Computed values

| compound | space group | functional | remark | highest zone-center phonon [cm⁻¹] |
|---|---|---|---|---|
| ordered MgGeAs₁.₅P₀.₅ | C2 | r2SCANh | without LO-TO splitting | 369 |
| GaSbO4 | Cmmm | r2SCANh | without LO-TO splitting | 815 |
| chalcopyrite BeSiAs2 | I-42d | HSEsol | without LO-TO splitting | 575 |
| InSiSe₃ | P3̄1m | r2SCAN+rVV10 | without LO-TO splitting | 544 |